Simulation summary

- Rh6AuIn5 (Cmmm): DFT-r2SCAN reflectance at 450 nm 48 %, reflectance at 550 nm 54 %, reflectance at 633 nm 55 %, reflectance at 650 nm 55 %
- Mg3Pd2Cu (P4/mmm): DFT-r2SCAN reflectance at 450 nm 63 %, reflectance at 550 nm 68 %, reflectance at 633 nm 77 %, reflectance at 650 nm 79 %
- copper gold selenide (CuAuSe2) (C2/m): r2SCAN+rVV10 reflectance at 450 nm 49 %, reflectance at 550 nm 57 %, reflectance at 633 nm 54 %, reflectance at 650 nm 53 %
- Gd2Co2Al (Immm): DFT-r2SCAN reflectance at 450 nm 52 %, reflectance at 550 nm 55 %, reflectance at 633 nm 56 %, reflectance at 650 nm 56 %